DFT results

Tb2Mg3Co2 in Cmmm, #65 | r²SCAN | theoretical density 5.44 g/cm³ | energy above the lowest-energy combination of other phases 26 meV/atom | DOS at the Fermi level 0.44 per eV per atom
CdGa4Sb4Se in R3m, #160, wavelength: 940, thickness: 600, diameter: 5, bias: 1.2, gap: HSE06, bands: hse06, hole mobility: 270 | a device simulation on DFT inputs (remark: with an input set by hand) | mobility μp of holes in the photodiode material 270.0 cm² V⁻¹ s⁻¹
AgSn2Se3 in Immm, #71 | Eliashberg theory (on r²SCAN's linear response, with PBEsol's spin-orbit correction) | coherence length ξ of the defect-free superconductor from r2SCAN, with any correction for spin-orbit interaction 153 nm | r2SCAN λ⟨ω²⟩ with spin-orbit correction where applied 92 meV² | ωln 9.6 meV
La4Cu3Sb8 in I-42m, #121 | r²SCAN | ΔHf -0.9 eV per atom